C13H17Br2N5O2Pt (space group P-1) | rVV10 | computed band gap Eg: 1.60 eV
V4CuAgGa2 (space group No. 6) | hybrid DFT (HSE06) | computed band gap Eg: 0.00 eV
Hf4SnS4Se6 (space group No. 156), +3% uniaxial strain along [1-100], other dimensions held | r2SCAN+rVV10 | computed band gap Eg: 0.64 eV
BaSrTl4Te4 (space group No. 10) | LDA (VWN) | computed band gap Eg: 1.04 eV
Y3Sc3In2N8 (space group No. 10) | DD-RSH-CAM | computed band gap Eg: 1.95 eV
CrAlF6 (space group No. 123), P4/mmm order with 67% unlike pairs | r2SCAN+rVV10 | computed band gap Eg: 2.27 eV
Ni2Co3Ru5 (space group Amm2), Amm2 order with 30% unlike pairs | PBEsol+DMFT | computed band gap Eg: 0.00 eV
NpAl3 (space group No. 221) | DFT (PBEsol) | computed band gap Eg: 0.00 eV